With r2SCAN, we obtain for Sb_Sn-doped Zn2SnO4 (P4122) at 25% site fraction, 3.1×10²¹ Sb/cm³ (neutral dopants in a periodic supercell, undoped r2SCAN lattice parameters, without SOC) (remark: not checked against measurements) a number of free electrons per dopant of 1. With HSE06 on r²SCAN geometries, we obtain for anatase TiO2 (I41/amd) with Cl on 3.12% of the O sites (1.8×10²¹ cm⁻³) (periodic array of neutral dopants, at the undoped r2SCAN lattice, site symmetry m, no spin-orbit coupling) (remark: not checked against measurements) a number of free electrons per dopant of 1 and a calculated band gap of the undoped host of 3.605 eV. With r2SCAN, we obtain for anatase TiO2 (I41/amd) with Ta on 6.25% of the Ti sites (1.8×10²¹ cm⁻³) (periodic array of neutral dopants, at the undoped r2SCAN lattice, no spin-orbit coupling) (remark: not checked against measurements) a number of free electrons per dopant of 1. With r2SCAN, we obtain for In2O3 (Ia-3) with Br on 1.04% of the O sites (4.8×10²⁰ cm⁻³) (periodic array of neutral dopants, at the undoped r2SCAN lattice, no spin-orbit coupling) (remark: not checked against measurements) a number of free electrons per dopant of 1. With r2SCAN, we obtain for Zn2SnO4 (P4122) containing 7.7×10²⁰ cm⁻³ substitutional Ta on Sn sites (6.25% site fraction) (neutral dopants in a periodic supercell, undoped r2SCAN lattice parameters, without SOC) (remark: not checked against measurements) a number of free electrons per dopant of 1. With TASK on r²SCAN geometries, we obtain for GaN (P63mc) with Zr on 2.78% of the Ga sites (1.2×10²¹ cm⁻³) (periodic array of neutral dopants, at the undoped r2SCAN lattice, no spin-orbit coupling) (remark: not checked against measurements) a number of free electrons per dopant of 1. Calculations on Hf-doped InGaZnO4 (R3m, 4% of In sites, 4.9×10²⁰ cm⁻³) (Ga/Zn layer-ordered crystal, charge-neutral dopants repeated periodically, cell at the pristine-host r2SCAN lattice, dopant site 3m, spin-orbit omitted) with TASK on r²SCAN geometries (remark: not checked against measurements; another form is close in energy, and other methods may prefer it) yield a number of free electrons per dopant of 1. With LAK on r²SCAN geometries, we obtain for lanthanum-doped cubic SrTiO3 (space group Pm-3m), 6.25% Sr-site substitution, 1.0×10²¹ cm⁻³ (neutral dopants in a periodic supercell, undoped r2SCAN lattice parameters, without SOC) (remark: not checked against measurements; forms that distort the whole host were lower) a number of free electrons per dopant of 1. With LAK on r²SCAN geometries, we obtain for MgZnO2 in space group Pmc2₁ with 3.12% Al substitution on the Mg sublattice, 6.6×10²⁰ cm⁻³ (neutral dopants arranged periodically in an ordered alloy, fixed undoped r2SCAN cell, without spin-orbit interaction) (remark: not checked against measurements) a number of free electrons per dopant of 1. Calculations on InN in the P63mc structure containing 8.9×10²⁰ oxygen impurities per cubic centimeter on 2.78% of the nitrogen lattice positions (neutral dopants in a periodic supercell, undoped r2SCAN lattice parameters, without SOC) with LAK on r²SCAN geometries (remark: not checked against measurements) yield a number of free electrons per dopant of 1. Calculations on ZnO in the P63mc structure containing 5.9×10²⁰ scandium impurities per cubic centimeter on 1.39% of the zinc lattice positions (neutral dopants in a periodic supercell, undoped r2SCAN lattice parameters, without SOC) with LAK on r²SCAN geometries (remark: not checked against measurements) yield a number of free electrons per dopant of 1. Calculations on InN in the P63mc structure containing 4.5×10²⁰ sulfur impurities per cubic centimeter on 1.39% of the nitrogen lattice positions (neutral dopants in a periodic supercell, undoped r2SCAN lattice parameters, without SOC) with LAK on r²SCAN geometries (remark: not checked against measurements) yield a number of free electrons per dopant of 1.